When CHF₂⁺ formation from gas-phase CHF₂I (e⁻ + CHF₂I → CHF₂⁺ + I + 2e⁻) is calculated with CCSD(T)//ωB97X-D3(BJ), the thermodynamic threshold (T = 0 K) is 10.87 eV. We ran r²SCAN-D4//ωB97X-D3(BJ) on the gas-phase dissociative electron attachment e⁻ + BMe3(PH3) → BMe2(PH3) + CH3⁻ (remark: not checked against measurements) and found that its thermodynamic threshold (T = 0 K) is 3.28 eV. When the gas-phase dissociative electron attachment e⁻ + BMe2(iPr) → BMe(iPr) + CH3⁻ is calculated with PBE0-D3(BJ)//ωB97X-D3(BJ) (remark: not checked against measurements), the thermodynamic threshold (T = 0 K) is 4.36 eV. When the gas-phase ion-pair formation e⁻ + CH2=C=O → CO⁺ + CH2⁻ + e⁻ (parent molecule: ketene) is calculated with CCSD(T)//ωB97X-D3(BJ) (remark: not checked against measurements), the thermodynamic threshold (T = 0 K) is 16.63 eV. We ran CCSD(T)//ωB97X-D3(BJ) on the electron-induced dipolar dissociation of gaseous ZrCl₂Br into Cl⁻ and ZrClBr⁺ (remark: not checked against measurements) and found that its thermodynamic threshold (T = 0 K) is 8.96 eV. When the gas-phase DEA reaction e⁻ + H₂O₂ → OH⁻ + OH (parent molecule: hydrogen peroxide) is calculated with B2GP-PLYP-D3(BJ)//ωB97X-D3(BJ) (remark: not checked against measurements), the thermodynamic threshold (T = 0 K) is 0.17 eV. We ran B2GP-PLYP-D3(BJ)//ωB97X-D3(BJ) on the gas-phase ion-pair formation e⁻ + MoCpH(CO) → MoCpH⁻ + CO⁺ + e⁻ (remark: not checked against measurements) and found that its thermodynamic threshold (T = 0 K) is 15.33 eV. When the electron-impact fragmentation of HfCl₃(OCH₂CF₃) gas into the positive ion HfCl₃⁺ and the negative ion OCH₂CF₃⁻ is calculated with B2GP-PLYP-D3(BJ)//ωB97X-D3(BJ) (remark: not checked against measurements), the thermodynamic threshold (T = 0 K) is 10.76 eV.